Simulation summary

a-InGaO (In:Ga = 3:1), In atom (bonded to 5 O; to 6 O without the defect; 2.60 Å from the defect) at an O vacancy holding one H (charge +1; as H on metal; the missing O was bonded to 3 In; nearest metals In at 2.2 Å, In at 2.5 Å, In at 2.6 Å, In at 2.8 Å and Ga at 3.0 Å) by r²SCAN (remark: such values missed their lab check, which had only other elements; a learned potential made the glass) → C_Q(¹¹⁵In) 261 MHz, electric field gradient asymmetry parameter 0.61
gas-phase dissociative ionization e⁻ + HfCl(NMe2)3 → HfCl(NMe2)2 + NMe2⁺ (rearranged) + 2 e⁻ by r2SCAN-D4//ωB97X-D3(BJ) (remark: not checked against measurements) → 0 K thermochemical threshold energy 9.95 eV
bixbyite In2O3, F incorporated on the O sublattice complexed with an In vacancy, on the In site with 6 O neighbours at a mean 2.19 Å, net spin 1 μB at charge -1 and 0 μB at charge -2 by r²SCAN (remark: one charge is never the lowest (negative U); the host also self-traps holes; such energies were too low in their lab check) → vertical photoluminescence energy for hole capture at charge -2 0.51 eV
(0001) face of beta-Si3N4 carrying 6.0 NH2 sites and 6.0 NH sites per nm², band of the bend of CH bonded to two C and Ru (mixed with the C-C stretch of CH bonded to two C and Ru; the 3rd highest in wavenumber of 4 such; 2 modes per cell) at the reacting site after the step N-H* + RuCp2 → N-Ru(C5H5)* + CpH, 1.5 nm² cell by r2SCAN+rVV10 (remark: the product may have lower forms) → contribution of the assigned motion to the band 48 %
amorphous In-Ga-Zn-O (In:Ga:Zn = 3:1:1), random O atom, defect-free by r2SCAN with half a core hole (remark: such values missed their lab check; a learned potential made the glass) → average O K-edge XAS onset for the 5 atoms with 2 In and 2 Zn nearest neighbors (σ_abs = 0.25 Mb, 1 eV broadening, calibrated against the measured peak of ZnO) 531.55 eV, mean O K-edge absorption onset over the 9 sites bonded to 3 In (cross-section threshold 0.25 Mb, 1 eV broadening, calibrated to the measured ZnO peak) 531.12 eV, average O K-edge XAS onset for the 9 atoms with 3 In and 1 Ga nearest neighbors (σ_abs = 0.25 Mb, 1 eV broadening, calibrated against the measured peak of ZnO) 531.86 eV, average O K-edge XAS onset for the 5 atoms with 3 In and 1 Zn nearest neighbors (σ_abs = 0.25 Mb, 1 eV broadening, calibrated against the measured peak of ZnO) 531.75 eV, mean O K-edge absorption onset over the 6 sites bonded to 4 In (cross-section threshold 0.25 Mb, 1 eV broadening, calibrated to the measured ZnO peak) 531.43 eV, center of gravity of the O K-edge absorption from 528 to 548 eV (mean of 64 sites, 1 eV broadening, energy scale calibrated to the measured ZnO peak) 538.61 eV
bare Mo(110), band of the umbrella of CH3 bonded to C (the higher in wavenumber of 2 such; 2 modes per cell) at the reacting site after the step Ru(dmbd)(CO)3 → Ru(dmbd)(CO)2* + CO* (dmbd = 2,3-dimethylbutadiene), 1.1 nm² cell by r2SCAN+rVV10 (remark: such values missed their lab check in r2SCAN+rVV10; the product may have lower forms) → harmonic band position averaged over modes with intensities as weights 1395 cm-1
W–O bond scission in WO2(OH)-OWO2OH, a molecular model of WO3, via acidic hydrolysis with H3O⁺ in water, 3 further explicit waters, etchant at 1 mol/L, hydrolysis by ωB97M-V/SMD//B3LYP-D4 (remark: this method missed its lab check; the metal has fewer neighbors than in many solids, so may react far more easily than its film; the metal may hold too few waters; ωB97M-V's barriers on metals are below measured ones; forms with a further bridge, which can be much lower, were left out) → Gibbs free energy barrier at 25 °C (largest rise from the reactants or any preceding minimum) 43.1 kJ/mol, lg(k/s⁻¹) per bond from Eyring theory at 25 °C and c(etchant) = 1 mol/L 5.2
gaseous SnCl, name: tin monochloride by binary-encounter-Bethe (BEB) theory on G0W0 levels//ωB97X-D3(BJ) (remark: not checked against measurements) → Maxwell-averaged electron ionisation rate coefficient ⟨σv⟩ at Te = 2 eV 8.9e-16 m³/s, Maxwell-averaged electron ionisation rate coefficient ⟨σv⟩ at Te = 3 eV 4.6e-15 m³/s, Maxwell-averaged electron ionisation rate coefficient ⟨σv⟩ at Te = 5 eV 2.1e-14 m³/s, Maxwell-averaged electron ionisation rate coefficient ⟨σv⟩ at Te = 10 eV 8.2e-14 m³/s
ordered Sc0.125Al0.875N (space group No. 8), Cd incorporated on the Sc sublattice, an ordered alloy by r²SCAN (remark: the spin is unsure) → number of unpaired electrons in the +1 charge state 2, number of unpaired electrons in the 0 charge state 1, number of unpaired electrons in the -1 charge state 0.0
reaction Ru(chd)(CO)3* → Ru(cyclo[CH2CHCHCHCHCH])(CO)3* + H* on Al/Ru-terminated RuAl(110), chd: 1,3-cyclohexadiene by harmonic transition-state theory on rev-vdW-DF2 (remark: this method missed its lab check on barriers; the barrier may be far too high, as the path may not begin at the reactant's lowest pose) → log10 of the forward rate constant in s⁻¹ at 200 °C -2.7, log10 of the forward rate constant in s⁻¹ at 300 °C 0.4, log10 of the forward rate constant in s⁻¹ at 400 °C 2.5, log10 of the reactive sticking probability at 300 °C 0.0
ordered Hf0.5Zr0.5O2 (space group No. 7), O interstitial, net spin 1 μB at charge -1 and 0 μB at charge -2 by HSE06 (remark: one charge is never the lowest (negative U)) → ΔQ (-1/-2) 3.40 amu^½ Å, maximum atomic displacement between charge states -1 and -2 0.31 angstrom
C_O + H near the a-Al2O3/bixbyite-In2O3(001) interface, 2.5 Å into the bixbyite In2O3 from interface 1 by r²SCAN (remark: one site in one model; a metastable level in HSE06; the passivant doesn't stay bonded at the defect; includes a wider rearrangement of the stack; its depth differs with its charge; the same calculation in HSE06 missed its lab check) → thermodynamic charge transition level ε(+4/+3) above the valence-band maximum of bixbyite In2O3 0.55 eV
gas-phase formation of RuCl3I and SiH2ClI from RuCl4 and SiH2I2 via ligand exchange by ωB97X-D3(BJ) → internuclear distance of the reacting Si–I bond in the second reactant 2.41 angstrom, MBO of the reacting Si–I bond in reactant 2 1.18, Hirshfeld charge of the silicon atom in the second reactant 0.24 e
the gas-phase ligand exchange Ni(tmeda)Cl2 + AlI3 → Ni(tmeda)ClI + AlClI2, tmeda: tetramethylethylenediamine by ωB97X-D3(BJ) → entropy change of the reaction at 298 K and 1 bar 11.8 J/(mol K), ΔZPVE from reactants to products 0.7 kJ/mol
reaction Cu(hfac)(cod)* → Cu(CF3C(O)CC(CF3)O)(cod)* + H* on Al-terminated θ-CuAl2(001) precovered with 3.8 C2H5 per nm², 1.83 nm² cell, cod: 1,5-cyclooctadiene, hfac: hexafluoroacetylacetonate by harmonic transition-state theory on RPBE//rev-vdW-DF2 (remark: the layer rearranges into a higher form than its reference, and a lower one may exist; an adsorbed state may be short-lived; it may split as it lands; the surface itself rearranges; may be too fast, as any rise to the separated fragments isn't counted; the reactant is unbound in this method, so this means little) → log10 of the forward rate constant in s⁻¹ at 200 °C -12.3, log10 of the forward rate constant in s⁻¹ at 300 °C -7.8, log10 of the forward rate constant in s⁻¹ at 400 °C -4.7
m-phase HfO2 (P21/c) containing magnesium at 6.25% and tungsten at 6.25% of all cations, stress-free, one quasi-random Hf28Mg2W2O64 cell by PBEsol (remark: not checked against measurements) → smallest pseudocubic lattice constant 5.083 angstrom, middle pseudocubic lattice parameter 5.155 angstrom, longest cell edge in the pseudocubic setting 5.257 angstrom
the reaction SiCH3* + H* → CH4* + Si* on Si-terminated HfSi(210) (axes b < c < a) by r2SCAN+rVV10//rev-vdW-DF2 (remark: the same calculation in rev-vdW-DF2 missed its lab check; a lower path, on which other bonds change too, may exist) → barrier height from the separately adsorbed reactants 2.09 eV
amorphous In-Ga-Zn-O (In:Ga:Zn = 1:4:1), Zn atom (bonded to 4 O at 1.88 to 2.11 Å), defect-free, quenched sample 8 by HSE06 on r2SCAN geometries (remark: such values missed their lab check; a learned potential made the glass; the sign means little, as η is near 1) → ⁶⁷Zn NQCC (C_Q) 20.7 MHz
cubic Y2O3 (space group No. 206), Al incorporated on the Y sublattice complexed with Hf incorporated on the Y sublattice, charge 0, spin 1/2, on the Y site with 6 O at a mean 2.28 Å and the Y site with 6 O at a mean 2.28 Å, about C1 symmetry, nucleus: Hf with 6 O at 2.00 to 2.20 Å, part of the defect, 5.19 Å from the atom with the most spin by r2SCAN on HSE06 geometries → atomic spin population (Voronoi partitioning) 0.004 electrons
Hf(NH2)F2(a) → HfF2(a) + NH2(a), HfN(100), Hf/N termination by optB88-vdW//rev-vdW-DF2 (remark: this method puts whole depositions too far uphill) → reaction energy at infinite separation of the adsorbed species 0.54 eV
wurtzite ZnO (space group P63mc), Ag on Zn's site next to a vacancy of Zn, in its lowest form at each charge by DD-r2SCAN (remark: not checked against measurements) → acceptor ionization energy (1−/0) 1.20 eV, pressure dependence of the (0/-1) level above EV, d(ET − EV)/dP -10 meV/GPa, pressure coefficient of the (0/-1) transition level relative to the conduction band, as depth below the CBM 26 meV/GPa
gas-phase silylation MoH2Cp2 + Si2Cl6 → MoH(SiCl3)Cp2 + SiHCl3 by transition-state theory with Eckart tunneling on PW6B95-D3(BJ)//ωB97X-D3(BJ) (remark: not checked against measurements; part of the path wasn't followed, so the barrier may be higher) → log10(k∞/cm³ molecule⁻¹ s⁻¹) at 100 °C -25.1, log10(k∞/cm³ molecule⁻¹ s⁻¹) at 200 °C -23.2, log10(k∞/cm³ molecule⁻¹ s⁻¹) at 300 °C -21.9, log10(k∞/cm³ molecule⁻¹ s⁻¹) at 400 °C -21.0
wurtzite GaN alloyed with Mg and Ti at 8.33% and 8.33% of the cation sites, respectively, (0001) film at 0% biaxial strain, one quasi-random Ga40Mg4Ti4N48 cell, uniform polarization reversal through the layered hexagonal structure by PBEsol (remark: not checked against measurements) → polarization switching barrier 432.1 meV per formula unit, relative energy of the reversed state (initial state = 0, dopants not redistributed) 3.0 meV per formula unit, c-axis spontaneous polarization, half the polarization change on switching 130.6 μC/cm2
sapphire (Al2O3), Mo incorporated on the Al sublattice, charge +2, spin 1/2, about C1 symmetry, nucleus: O with 3 Al at 1.89 to 2.06 Å and 1 Mo at 1.90 Å, 1.9 Å from the atom with the most spin by r2SCAN on HSE06 geometries (remark: in a test radical the isotropic part was over 25% off the all-electron value) → a_iso(¹⁷O) -7.16 MHz, ¹⁷O anisotropic HFCC A_aniso (A∥ = A_iso + 2A_aniso) -10.5 MHz
intermediate in the gas-phase ligand-exchange reaction Hf(CH3)2Cl2 + Al(CH3)3 → Hf(CH3)3Cl + Al(CH3)2Cl, singlet, with both the old and the new bonds, off the path by PBE0-D3(BJ)//ωB97X-D3(BJ) (remark: not checked against measurements) → H_rel (298 K, separated reactants as zero) -54.1 kJ/mol
Ta2O5 (amorphous), reaction Ta-O + CH3OH → Ta-OCH3 + H-O of one molecule with one Ta-O bond, at one 1.84 Å bond picked as typical, with the attacked Ta bonded to 6 O, and the leaving O to 2 Ta at an angle of 145° to the bond by transition-state theory on r2SCAN+rVV10 (remark: not checked against measurements; a learned potential made the glass; other bonds change too; the search is unsure in glasses with a metal; rough, as the saddle's unstable mode wasn't resolved; the attacked bond doesn't fully break; includes a lasting rearrangement of the glass; a higher saddle may lie on the way; the search may have missed a lower form; no tunnelling or back reaction) → decadic logarithm of the rate in s⁻¹, normalised per bond, with the dissolved molecules in equilibrium with 1 bar of gas at 400 °C -11.4, decadic logarithm of the rate in s⁻¹, normalised per bond, with the dissolved molecules in equilibrium with 1 bar of gas at 900 °C -5.4
a-SiO2 surface with an areal OH density of 4.1 × 10¹⁴ cm⁻², reaction O-H* + SiMe2Cl2 → O-SiMe2Cl* + HCl (first ligand exchange), 1.45 nm² cell by r2SCAN+rVV10 (remark: one patch of a glass that a learned potential made) → top of the slab's occupied states referenced to vacuum after the step once any gaseous product has left -7.56 eV, energy of the slab's lowest unoccupied state relative to the vacuum level after reaction and removal of any gas-phase product -1.55 eV, difference in surface-normal dipole per cell, reacted surface without any gaseous product minus the step's starting surface (positive towards the vacuum) 0.29 e Å
intermediate IM2 in the attack of H3PO4 on YCl2(H2O)-OY(OH)2(H2O) (a molecular model of Y2O3) leading to Y–O cleavage in water, 3 further explicit waters, etchant at 1 mol/L, a path on which the metal first binds the new group; at this point: with the bond whole and a new group other than water on the metal by B3LYP-D4/C-PCM → yttrium–oxygen separation along the bond to the leaving group 2.247 angstrom
Co substituting for Ti at the coincidence interface of C54 TiSi2(001) with Ta-terminated WC-type TaN(0001), one solute atom per 1.38 nm², matched at 7:19 surface cells, rotated by 4.2°, TaN strained by -1.2% and -1.8%, with a the shortest axis and c the longest by PBEsol (remark: not checked against measurements; an idealized interface, with no sites tried inside the TaN; may depend strongly on the coverage) → segregation energy at the most stable site, relative to a substitutional site in bulk TiSi2 (negative = favorable segregation) -1.30 eV
a-Ga2O3, O atom (bonded to 4 Ga; to 3 Ga without the defect; 3.26 Å from the defect) at interstitial H (charge -1; as a hydroxyl; nearest metals Ga at 2.5 Å, Ga at 2.5 Å, Ga at 2.8 Å, Ga at 2.9 Å and Ga at 3.1 Å) by r²SCAN (remark: not checked against measurements; a learned potential made the glass; metals trap two of the electrons; without the cell's charged background, about 0.2 eV higher per unit of positive charge; with the core hole its sign may differ) → initial-state chemical shift of the O 1s binding energy from its mean in the defect-free film -0.16 eV, initial-state O 1s core-level shift (CLS) from the same atom's binding energy in the pristine structure -0.03 eV
diamond cubic Si (space group Fd-3m), S on Si's site next to interstitial H, in its lowest form at each charge by DD-r2SCAN → relaxation volume in charge state +1 with the Fermi level at the valence band maximum 5.2 Å^3, trace of the relaxation volume tensor for q = +1, EF at the CBM 2.5 Å^3, linear strain dependence of the formation energy under in-plane biaxial tension on (001), defect charge +1, Fermi level pinned at the valence band edge -41 meV/%, lowest slope of formation energy vs. tensile strain among defect orientations, uniaxial stress along [110], charge +1, Fermi level at the valence band maximum -43 meV/%, maximum strain derivative of the defect formation energy over orientations, uniaxial tension along [110], charge state +1, Fermi level at the VBM 5 meV/%
AlN, Y incorporated on the Al sublattice complexed with a N vacancy, in its lowest form at each charge by HSE06 (remark: the spin is unsure; not checked against measurements) → lowest diagonal component of the elastic dipole tensor in its principal axes, for charge state -1 and a Fermi level at the valence band edge (positive if it swells the crystal) 7.0 eV, second-largest principal value of the elastic dipole tensor Pij at q = -1 with the Fermi level at the valence band edge (positive sign for expansion) 18.1 eV, largest principal value of the elastic dipole tensor in charge state -1 with the Fermi level at the VBM (positive for lattice expansion) 21.9 eV